Simulation summary

Task: estimate the DFT (r2SCAN) result for Mg2AlGe2P5 (C2221).
Answer: shear modulus G 38 GPa and E-modulus 98 GPa

Task: estimate the DFT (r2SCAN) result for Fe3Co4Zn (I41/amd, No. 141).
Answer: shear modulus G 108 GPa and E-modulus 272 GPa

Q: What does DFT (r2SCAN) give for CsRb3MgF6 (R-3c)?
A: The shear modulus G is 10 GPa and the E-modulus is 26 GPa.

Q: What does DFT (r2SCAN) give for Pt2B (Pnnm, No. 58)?
A: The shear modulus G is 63 GPa and the E-modulus is 175 GPa.

Q: What does r²SCAN+U give for Rb2Ni2C6O15 (R-3c, No. 167)?
A: The shear modulus G is 13 GPa and the E-modulus is 36 GPa.

Q: What does DFT (r2SCAN) give for Ti2TaNbC4 (P2/c, No. 13)?
A: The shear modulus G is 220 GPa and the E-modulus is 528 GPa.

Q: What does r²SCAN+rVV10 give for Ge2P2Se6 (R-3, No. 148)?
A: The shear modulus G is 12 GPa and the E-modulus is 31 GPa.

Task: estimate the r²SCAN+U result for CuGaAlO4 (P4122, No. 91).
Answer: shear modulus G 74.2 GPa and E-modulus 199 GPa

Task: estimate the DFT (r2SCAN) result for Pt2Ti9N8 (I4/mmm, No. 139).
Answer: shear modulus G 150 GPa and E-modulus 378 GPa

Task: estimate the r²SCAN+rVV10 result for Zn3TeSe2 (Cc, No. 9).
Answer: shear modulus G 28 GPa and E-modulus 73 GPa

Task: estimate the r²SCAN+rVV10 result for Al2TiSe4 (P-3m1, No. 164).
Answer: shear modulus G 19 GPa and E-modulus 48 GPa

Q: What does r²SCAN+D4 give for Bi3Sb2I2F13 (Cc, No. 9)?
A: The shear modulus G is 17 GPa and the E-modulus is 42 GPa.